At the HSE06 level, Ti3Rh3Ni2B (P-62m) shows a density of states within about 0.4 eV of the Fermi level of 0.243 states/eV per atom.
According to HSE06, tetragonal ordered MgSe$_{0.5}$Te$_{0.5}$ (#122) (-2.4% biaxial strain parallel to (001)) has a calculated band gap of 3.34 eV.
According to GGA-PBEsol, orthorhombic VTi$_3$Si$_2$ (#65) has a bulk modulus of 154 GPa.
According to rVV10, monoclinic Pt$_3$SnSe$_8$ (#12) (remark: without LO-TO splitting) has a top optical phonon of 209 cm⁻¹.
According to OFR2, hexagonal Sc$_2$N (#186) (+3.6% biaxial strain parallel to (11-20)) has a volume of 16.8 Å³ per atom.
At the r²SCAN level, Sc2HfN (Immm) (-1.2% biaxial strain in the (001) plane) shows a longest distance from N to its first shell of neighbours of 2.238 Å and a strain normal to the (001) plane of 0.732 %.
According to r²SCAN, tetragonal TiVCN (#109) has a density of 5.587 g/cm³, a mean distance to the nearest neighbour of 2.057 Å, a lattice constant a of 4.193 Å, a lattice constant c of 8.440 Å and a mean distance from the Ti site to its 6 nearest neighbours of 2.102 Å.
According to HSE06, tetragonal PtRu$_2$Nb (#123) has a volume of 14.5 Å³ per atom.
At the B3LYP level, rhombohedral ordered CdS$_{0.8}$Se$_{0.2}$ (#160) shows a volume of 27.3 Å³ per atom.
At the GGA-PBEsol level, pyrite-type cadmium peroxide (-3.6% (110) biaxial strain, out-of-plane dimension fixed) shows an energy relative to the unstrained cell of 29.65 meV/atom and a mean in-plane stress, positive in tension of -11.55 GPa.
At the LDA+U level, hexagonal Co$_6$GdLaB$_4$ (#191) shows a volume of 10.6 Å³ per atom.
At the HSE06 level, hexagonal Lu (lutetium) (#194) shows a lowest optical phonon at the zone centre (negative if imaginary) of 64.78 cm⁻¹.
According to HSE06, tetragonal MoLaNAs (#129) has a calculated band gap of 0.00 eV.
At the r2SCAN+D3(BJ) level, monoclinic AuMgKSe$_2$ (#13) shows a static permittivity of 9.4.
According to MACE-MPA-0 (machine-learned potential), tetragonal Ni$_5$Fe$_4$ (#139) has an elastic constant C44 of 117.3 GPa, a Poisson's ratio (Hill average) of 0.312, a longitudinal speed of sound in a polycrystal of 5.840 km/s, a transverse speed of sound in a polycrystal of 3.052 km/s and an elastic Debye temperature of 451.3 K.
At the GGA-PBEsol level, CdZn3STe3 (Amm2) shows a transverse speed of sound in a polycrystal of 2.001 km/s and an elastic Debye temperature of 222.1 K.
At the GFN1-xTB (tight binding) level, InGa5As6 (P31m) (+3% uniaxial strain along [11-20]) shows an energy relative to the unstrained cell of 5.226 meV/atom and a uniaxial stress, positive in tension of 2.330 GPa.
At the OFR2 level, tetragonal YAgS$_2$ (#141) shows a calculated band gap of 0.81 eV.
According to BEEF-vdW, tetragonal AuLiMoO4 (I-4) has a volume of 16.6 Å³ per atom.
At the MACE-MPA-0 (machine-learned potential) level, tetragonal Ru$_3$Zr$_5$ (#123) shows a bulk modulus of 164 GPa.
According to optPBE-vdW, monoclinic Zn$_2$BeGe$_3$As$_6$ (#5) has a density of states within about 0.4 eV of the Fermi level of 0.097 states/eV per atom.
At the GGA-PBEsol level, orthorhombic ordered MgSn$_{0.5}$Ge$_{0.5}$N$_2$ (#31) (ε_[100] = -1%, uniaxial) (remark: without LO-TO splitting) shows a top optical phonon of 715 cm⁻¹.
According to HSE06, V6IrGa (Pm-3) (remark: without LO-TO splitting) has a top optical phonon of 324 cm⁻¹.
According to GGA-PBEsol, tetragonal In$_2$Pd (#123) has an energy of formation of -0.37 eV per atom.